First-principles data

According to r²SCAN, SrCaNi4Si2 (P-6m2) has a Bader volume averaged over Sr sites of 19.9 Å³, a Bader volume averaged over Ca sites of 14.3 Å³, a Bader volume averaged over Ni sites of 16.9 Å³ and a Bader volume averaged over Si sites of 19.1 Å³.
According to r²SCAN, RbKNaH3 (P21/m) has a Bader volume averaged over Rb sites of 30.7 Å³, a Bader volume averaged over K sites of 23.7 Å³, a Bader volume averaged over Na sites of 10.9 Å³ and a Bader volume averaged over H sites of 20.0 Å³.
According to r²SCAN, Y5Cu2Au3Al15 (I4mm) has a Bader volume averaged over Y sites of 16.6 Å³, a Bader volume averaged over Cu sites of 27.1 Å³, a Bader volume averaged over Au sites of 35.8 Å³ and a Bader volume averaged over Al sites of 15.2 Å³.
At the r²SCAN+rVV10 level, C32H36Cl2N4O4Ru (P-1) shows a Bader volume averaged over N sites of 11.4 Å³, a Bader volume averaged over H sites of 6.2 Å³, a Bader volume averaged over Ru sites of 13.3 Å³, a Bader volume averaged over C sites of 10.0 Å³, a Bader volume averaged over O sites of 16.8 Å³ and a Bader volume averaged over Cl sites of 30.6 Å³.
According to r²SCAN+rVV10, Sn2TeS3 (C2/m) has a Bader volume averaged over Sn sites of 16.0 Å³, a Bader volume averaged over Te sites of 37.0 Å³ and a Bader volume averaged over S sites of 28.4 Å³.
According to r²SCAN+rVV10, C13H16ClN3O2S (P-1) has a Bader volume averaged over C sites of 9.3 Å³, a Bader volume averaged over H sites of 5.4 Å³, a Bader volume averaged over O sites of 17.7 Å³, a Bader volume averaged over N sites of 13.4 Å³, a Bader volume averaged over S sites of 31.0 Å³ and a Bader volume averaged over Cl sites of 30.2 Å³.
At the r²SCAN level, Ni15IrGe4 (P4/mmm) shows a Bader volume averaged over Ni sites of 10.5 Å³, a Bader volume averaged over Ir sites of 15.9 Å³ and a Bader volume averaged over Ge sites of 12.5 Å³.
At the r²SCAN level, Ga6Pd4Sr (P-6m2) shows a Bader volume averaged over Sr sites of 18.2 Å³, a Bader volume averaged over Pd sites of 20.0 Å³ and a Bader volume averaged over Ga sites of 15.5 Å³.
At the r²SCAN level, marcasite-type FeP2 shows a Bader volume averaged over Fe sites of 9.5 Å³ and a Bader volume averaged over P sites of 14.1 Å³.
According to r²SCAN+rVV10, AlBa3Sb3 (Cmce) has a Bader volume averaged over Ba sites of 31.2 Å³, a Bader volume averaged over Al sites of 10.7 Å³ and a Bader volume averaged over Sb sites of 55.1 Å³.
According to r²SCAN+rVV10, NiPS4 (P-1) has a Bader volume averaged over Ni sites of 14.7 Å³, a Bader volume averaged over P sites of 10.3 Å³ and a Bader volume averaged over S sites of 29.1 Å³.
According to r²SCAN, RhPdTlF6 (P312) has a Bader volume averaged over Tl sites of 31.7 Å³, a Bader volume averaged over Pd sites of 15.8 Å³, a Bader volume averaged over Rh sites of 12.1 Å³ and a Bader volume averaged over F sites of 15.0 Å³.
According to r²SCAN+rVV10, C12H4N2S2 (P-1) has a Bader volume averaged over C sites of 10.2 Å³, a Bader volume averaged over H sites of 6.5 Å³, a Bader volume averaged over N sites of 22.3 Å³ and a Bader volume averaged over S sites of 22.7 Å³.
At the r²SCAN+rVV10 level, C8H15N3S (P-1) shows a Bader volume averaged over C sites of 8.1 Å³, a Bader volume averaged over H sites of 6.0 Å³, a Bader volume averaged over N sites of 14.5 Å³ and a Bader volume averaged over S sites of 29.9 Å³.
According to r²SCAN+U+rVV10, VCs2Br4Cl2 (Fmmm) has a Bader volume averaged over Cs sites of 35.6 Å³, a Bader volume averaged over V sites of 9.0 Å³, a Bader volume averaged over Br sites of 35.6 Å³ and a Bader volume averaged over Cl sites of 30.8 Å³.
At the r²SCAN level, CuSeF (Pmn21) shows a Bader volume averaged over Cu sites of 10.8 Å³, a Bader volume averaged over Se sites of 21.8 Å³ and a Bader volume averaged over F sites of 12.7 Å³.
According to r²SCAN, InMnNb6 (Pm-3) has a Bader volume averaged over Nb sites of 17.8 Å³, a Bader volume averaged over Mn sites of 16.4 Å³ and a Bader volume averaged over In sites of 20.8 Å³.
According to r²SCAN, Ga4Cu3RhSr2 (P-4m2) has a Bader volume averaged over Sr sites of 18.2 Å³, a Bader volume averaged over Rh sites of 22.1 Å³, a Bader volume averaged over Cu sites of 18.0 Å³ and a Bader volume averaged over Ga sites of 18.8 Å³.
According to r²SCAN, PtPdMnO6 (P-31c) has a Bader volume averaged over Mn sites of 7.2 Å³, a Bader volume averaged over Pd sites of 10.5 Å³, a Bader volume averaged over Pt sites of 11.8 Å³ and a Bader volume averaged over O sites of 10.1 Å³.
At the r²SCAN level, Ga2PtRu (P4/mmm) shows a Bader volume averaged over Ru sites of 16.3 Å³, a Bader volume averaged over Pt sites of 18.5 Å³ and a Bader volume averaged over Ga sites of 10.6 Å³.
At the r²SCAN level, Ni3La3Sb4 (I-43d) shows a Bader volume averaged over La sites of 21.7 Å³, a Bader volume averaged over Ni sites of 16.1 Å³ and a Bader volume averaged over Sb sites of 30.0 Å³.
At the r²SCAN level, Sc3Pd2In (P4/mmm) shows a Bader volume averaged over Sc sites of 11.6 Å³, a Bader volume averaged over Pd sites of 25.7 Å³ and a Bader volume averaged over In sites of 30.2 Å³.
At the r²SCAN+rVV10 level, C12H8CdCl2N2 (C2/c) shows a Bader volume averaged over N sites of 13.9 Å³, a Bader volume averaged over H sites of 6.8 Å³, a Bader volume averaged over Cd sites of 16.0 Å³, a Bader volume averaged over C sites of 9.8 Å³ and a Bader volume averaged over Cl sites of 33.8 Å³.
At the r²SCAN level, Al3Zn4MgBa2 (P-4m2) shows a Bader volume averaged over Ba sites of 27.1 Å³, a Bader volume averaged over Mg sites of 9.1 Å³, a Bader volume averaged over Zn sites of 26.6 Å³ and a Bader volume averaged over Al sites of 21.0 Å³.
At the r²SCAN+rVV10 level, KN3H8 (C2221) shows a Bader volume averaged over K sites of 19.2 Å³, a Bader volume averaged over N sites of 18.5 Å³ and a Bader volume averaged over H sites of 4.0 Å³.
According to r²SCAN, Y2Pt3Si5 (Ibam) has a Bader volume averaged over Y sites of 14.8 Å³, a Bader volume averaged over Pt sites of 24.1 Å³ and a Bader volume averaged over Si sites of 13.6 Å³.
According to r²SCAN, NpPd3K2S6 (Fmmm) has a Bader volume averaged over K sites of 22.0 Å³, a Bader volume averaged over Pd sites of 19.5 Å³, a Bader volume averaged over Np sites of 18.6 Å³ and a Bader volume averaged over S sites of 27.8 Å³.
According to r²SCAN, SmTiGe (P4/nmm) has a Bader volume averaged over Sm sites of 21.9 Å³, a Bader volume averaged over Ti sites of 14.2 Å³ and a Bader volume averaged over Ge sites of 29.9 Å³.
According to r²SCAN+rVV10, Rb3LaEr2Te6 (C2/m) has a Bader volume averaged over Rb sites of 29.8 Å³, a Bader volume averaged over La sites of 23.6 Å³, a Bader volume averaged over Er sites of 17.3 Å³ and a Bader volume averaged over Te sites of 50.4 Å³.
At the r²SCAN+rVV10 level, Ho2Te5O13 (P-1) shows a Bader volume averaged over Ho sites of 12.7 Å³, a Bader volume averaged over Te sites of 17.6 Å³ and a Bader volume averaged over O sites of 14.2 Å³.
According to r²SCAN, LaCoSn2 (Pnma) has a Bader volume averaged over La sites of 23.9 Å³, a Bader volume averaged over Co sites of 16.8 Å³ and a Bader volume averaged over Sn sites of 28.4 Å³.
According to r²SCAN, NbScSb (Pnma) has a Bader volume averaged over Sc sites of 12.4 Å³, a Bader volume averaged over Nb sites of 20.6 Å³ and a Bader volume averaged over Sb sites of 30.5 Å³.